DFT results

transition-state theory on rev-vdW-DF2//r2SCAN+rVV10 gives HfCl4 adsorbed on a full inhibitor layer of 1-hexyne (bound by BuCCH → C6H9* + ½ H2; 6.3 per nm²), less one molecule per cell, on clean ruthenium (0001) surface (1.57 nm² cell, gas at 10 Pa) (remark: not checked against measurements; with estimated vibrations) a log10 θ$_{mol}$,eq (fractional, non-reactive) at 250 °C of -10.4. transition-state theory on ωB97M-V//r2SCAN+rVV10 predicts that H2 adsorbed on a full inhibitor layer of hexafluoroacetylacetone (enol) (bound by Hhfac + OH* → C5HO2F6* + H2O; 0.7 per nm²) on model SiOCH: methylated a-SiO$_2$, 2.8 Si-CH$_3$ nm⁻², 1.4 OH nm⁻² (1.45 nm² cell, gas at 10 Pa) (remark: r2SCAN+rVV10 missed its lab check on layers' densities and losses; one patch of a glass that a learned potential made; the slab may have a lower form) has a log10 θ$_{mol}$,eq (fractional, non-reactive) at 250 °C of -7.3. transition-state theory on rev-vdW-DF2//r2SCAN+rVV10 gives Mo(C6H6)2 adsorbed on pristine C54-TiSi$_2$(001) (1.57 nm² cell, gas at 10 Pa) (remark: not checked against measurements; a lower, reacted state exists; a structure isn't fully relaxed; the slab has a lower form) a log10 θ$_{mol}$,eq (fractional, non-reactive) at 250 °C of -4.5. transition-state theory on optB88-vdW//r2SCAN+rVV10 predicts that bis(cyclopentadienyl)dimethylhafnium adsorbed on native oxide of tungsten, modeled as amorphous WO$_3$ with 4.1 OH per nm² (1.46 nm² cell, gas at 10 Pa) (remark: not checked against measurements; one patch of a glass that a learned potential made) has a log10 θ$_{mol}$,eq (fractional, non-reactive) at 250 °C of -4.2. transition-state theory on optB88-vdW//r2SCAN+rVV10 predicts that WF6 adsorbed on a-Al$_2$O$_3$ (7.2 OH/nm²) (1.11 nm² cell, gas at 10 Pa) (remark: not checked against measurements; includes a surface proton's move; one patch of a glass that a learned potential made; the slab has a lower form) has a log10 θ$_{mol}$,eq (fractional, non-reactive) at 250 °C of -0.2. transition-state theory on HSE06-D3(BJ)//r2SCAN+rVV10 gives tetrakis(tert-butoxo)hafnium adsorbed on a full inhibitor layer of (dimethylamino)trimethylsilane (bound by SiMe3(NMe2) + H* → SiC3H9* + C2H7N; 2.5 per nm²) on a-HfO$_2$ (6.7 OH/nm²) (1.19 nm² cell, gas at 10 Pa) (remark: not checked against measurements; crowded by its periodic images; one patch of a glass that a learned potential made; with estimated vibrations) a log10 θ$_{mol}$,eq (fractional, non-reactive) at 250 °C of -7.4. transition-state theory on rev-vdW-DF2//r2SCAN+rVV10 gives bis(ethylcyclopentadienyl)ruthenium adsorbed on a full inhibitor layer of acetylacetone (enol) (bound by Hacac → C5H7O2* + ½ H2; 3.3 per nm²) on bare Mo(110) (1.54 nm² cell, gas at 10 Pa) (remark: not checked against measurements; with estimated vibrations) a log10 θ$_{mol}$,eq (fractional, non-reactive) at 250 °C of -9.7. transition-state theory on r2SCAN+rVV10 gives HfCl4 adsorbed on a full inhibitor layer of (dimethylamino)trimethylsilane (bound by SiMe3(NMe2) + H* → SiC3H9* + C2H7N; 3.4 per nm²), less one molecule per cell, on a-TiO$_2$ (4.1 OH/nm²) (1.46 nm² cell, gas at 10 Pa) (remark: not checked against measurements; one patch of a glass that a learned potential made; with estimated vibrations) a log10 θ$_{mol}$,eq (fractional, non-reactive) at 250 °C of 0.0. transition-state theory on r2SCAN+rVV10 gives (tert-butylimido)tris(dimethylamido)tantalum adsorbed on a full inhibitor layer of butanethiol (bound by BuSH → C4H9* + S* + ½ H2; 2.7 per nm²), less one molecule per cell, on clean tungsten (110) surface (1.48 nm² cell, gas at 10 Pa) (remark: not checked against measurements; the inhibitors move aside, over an unknown barrier; with estimated vibrations) a log10 θ$_{mol}$,eq (fractional, non-reactive) at 250 °C of -8.7. transition-state theory on optB88-vdW//r2SCAN+rVV10 gives HfCl4 adsorbed on a full inhibitor layer of (dimethylamino)dimethyl(octyl)silane (bound by SiMe2(nOct)(NMe2) → SiC12H28N* + ½ H2; 1.3 per nm²) on clean copper (111) surface (1.48 nm² cell, gas at 10 Pa) (remark: not checked against measurements; with estimated vibrations) a log10 θ$_{mol}$,eq (fractional, non-reactive) at 250 °C of -8.1. transition-state theory on optB88-vdW//r2SCAN+rVV10 predicts that butanethiol adsorbed on Si(100)-(2×1):NH$_2$,H (one pair per dimer, NH$_2$ confined to one side of the dimer row) (1.18 nm² cell, gas at 10 Pa) (remark: not checked against measurements) has a log10 θ$_{mol}$,eq (fractional, non-reactive) at 250 °C of -6.9. transition-state theory on rev-vdW-DF2//r2SCAN+rVV10 predicts that bis(cyclopentadienyl)dimethylhafnium adsorbed on a full inhibitor layer of acetic acid (bound by AcOH + NH2* → C2H3O2* + NH3; 4.3 per nm²) on a-Si$_3$N$_4$ surface bearing 4.3 NH$_2$ groups and 4.3 NH groups per nm² (1.16 nm² cell, gas at 10 Pa) (remark: not checked against measurements; one patch of a glass that a learned potential made; the slab has a lower form; with estimated vibrations) has a log10 θ$_{mol}$,eq (fractional, non-reactive) at 250 °C of -7.6. transition-state theory on HSE06-D3(BJ)//r2SCAN+rVV10 predicts that trichloro(cyclopentadienyl)hafnium adsorbed on a-Ta$_2$O$_5$ (4.7 OH/nm²) (1.27 nm² cell, gas at 10 Pa) (remark: not checked against measurements; includes a surface proton's move; one patch of a glass that a learned potential made; the slab has a lower form) has a log10 θ$_{mol}$,eq (fractional, non-reactive) at 250 °C of 0.0. transition-state theory on ωB97M-V//r2SCAN+rVV10 gives MoO2Cl2 adsorbed on a full inhibitor layer of (dimethylamino)trimethylsilane (bound by SiMe3(NMe2) + H* → SiC3H9* + C2H7N; 2.7 per nm²), less one molecule per cell, on amorphous MoO3 with 4.1 OH per nm² (a model of molybdenum's native oxide) (1.46 nm² cell, gas at 10 Pa) (remark: not checked against measurements; one patch of a glass that a learned potential made; with estimated vibrations) a log10 θ$_{mol}$,eq (fractional, non-reactive) at 400 °C of -7.0. transition-state theory on ωB97M-V//r2SCAN+rVV10 predicts that trichloro(cyclopentadienyl)hafnium adsorbed on hydroxylated monoclinic ZrO$_2$ ($\bar{1}$11) surface with a bridging OH density of 4.5 nm⁻² (1.33 nm² cell, gas at 10 Pa) (remark: not checked against measurements; includes a rearrangement of the surface) has a log10 θ$_{mol}$,eq (fractional, non-reactive) at 250 °C of 0.0. transition-state theory on r2SCAN+rVV10 gives MoOF4 adsorbed on amorphous RuO$_2$ film on Ru(0001) bearing 3.8 OH/nm² (model of the native oxide on Ru) (1.57 nm² cell, gas at 10 Pa) (remark: not checked against measurements; a structure isn't fully relaxed; one patch of a glass that a learned potential made; the reference surface relaxed to a lower form) a log10 θ$_{mol}$,eq (fractional, non-reactive) at 250 °C of 0.0. transition-state theory on r2SCAN+rVV10 gives MoO2Cl2 adsorbed on a full inhibitor layer of 1,2,4-triazole (bound by triazole → C2H2N3* + ½ H2; 5.6 per nm²), less one molecule per cell, on clean (100)-oriented TiN surface (1.78 nm² cell, gas at 10 Pa) (remark: not checked against measurements; with estimated vibrations) a log10 θ$_{mol}$,eq (fractional, non-reactive) at 400 °C of -0.6. transition-state theory on rev-vdW-DF2//r2SCAN+rVV10 predicts that tricarbonyl(trimethylenemethane)ruthenium adsorbed on a full inhibitor layer of acetylacetone (enol) (bound by Hacac → C5H7O2* + ½ H2; 2.7 per nm²), less one molecule per cell, on clean cobalt (0001) surface (1.47 nm² cell, gas at 10 Pa) (remark: not checked against measurements; the inhibitors move aside, over an unknown barrier; with estimated vibrations) has a log10 θ$_{mol}$,eq (fractional, non-reactive) at 250 °C of 0.0.